{"formula": "CaPd2Ga3", "sg": "P6/mmm", "case": "Y substituting for Ca, 1 in 6", "xc": "BEEF-vdW", "remark": "doubtful: it includes the strain energy of another functional's geometry", "ΔE_sub [eV]": -0.50}
{"formula": "Cs3FeBr5", "sg": "I4/mcm, no. 140", "case": "Cl substituting for Br (next to 1 Fe), 1 in 20", "xc": "PET-OMat-S (machine-learned potential)", "ΔE_sub [eV]": -0.48}
{"formula": "Zr2B", "sg": "R-3m", "case": "C substituting for B, 1 in 8", "xc": "optB88-vdW", "remark": "doubtful: it includes the strain energy of another functional's geometry", "ΔE_sub [eV]": 1.31}
{"formula": "InFeB2O6", "sg": "R-3, no. 148", "case": "Pb substituting for In, 1 in 4", "xc": "vdW-DF", "remark": "not the ground state; doubtful: it includes the strain energy of another functional's geometry", "ΔE_sub [eV]": 1.80}
{"formula": "HfPtAl", "sg": "P-62m, no. 189", "case": "Co substituting for Pt (next to 3 Al and 6 Hf), 1 in 9", "xc": "rMS-RPBEl", "remark": "doubtful: it includes the strain energy of another functional's geometry", "ΔE_sub [eV]": 1.61}
{"formula": "Hf3Te2", "sg": "I4/mmm, no. 139", "case": "K substituting for Hf (13-fold site), 1 in 15", "xc": "rVV10", "ΔE_sub [eV]": 2.15}
{"formula": "Sc6TeO12", "sg": "R-3, no. 148", "case": "Ti substituting for Sc, 1 in 12", "xc": "DFT-r2SCAN", "ΔE_sub [eV]": 2.08}
{"formula": "MgCu2V2O8", "sg": "C2/m, no. 12", "case": "Cl substituting for O (next to 2 Cu and 1 V), 1 in 16", "xc": "DFT (LDA)", "remark": "not the ground state; doubtful: it includes the strain energy of another functional's geometry", "ΔE_sub [eV]": 0.48}
{"formula": "Fe2Co", "sg": "I4/mmm, no. 139", "case": "Ni substituting for Co, 1 in 9", "xc": "DFT-PBEsol", "ΔE_sub [eV]": 0.33}
{"formula": "CaOBr", "case": "Se substituting for Br in a sheet, 1 in 8", "xc": "MACE-MPA-0 (machine-learned potential)", "ΔE_sub [eV]": 2.31}
{"formula": "orthorhombic MgSiN2", "case": "vanadium substituting for Si, 1 in 8", "xc": "MACE-MPA-0+D3(BJ) (machine-learned potential)", "ΔE_sub [eV]": 1.92}
{"formula": "Hg2Zn2STe3", "sg": "Cm, no. 8", "case": "Sb substituting for Zn (next to 4 Te), 1 in 8", "xc": "MACE-MPA-0 (machine-learned potential)", "ΔE_sub [eV]": 2.01}
{"formula": "Ca3Ga3Si2TaO14", "sg": "P321, no. 150", "case": "N substituting for O (next to 1 Ga and 1 Si), 1 in 28", "xc": "DFT-HSE06", "remark": "doubtful: it includes the strain energy of another functional's geometry", "ΔE_sub [eV]": 5.24}
{"formula": "Sc4Ru7Ge6", "sg": "Im-3m, no. 229", "case": "Si substituting for Ge, 1 in 12", "xc": "PET-OMAD-S (machine-learned potential)", "ΔE_sub [eV]": -0.48}
{"formula": "AgCuIn2Te4", "sg": "I-42m, no. 121", "case": "Cd substituting for Ag, 1 in 4", "xc": "DFT (LDA)", "remark": "doubtful: it includes the strain energy of another functional's geometry", "ΔE_sub [eV]": 0.00}
{"formula": "wurtzite CdSe", "sg": "P63mc", "case": "Ca substituting for Cd, 1 in 18", "xc": "PET-OMAD-S (machine-learned potential)", "ΔE_sub [eV]": -2.20}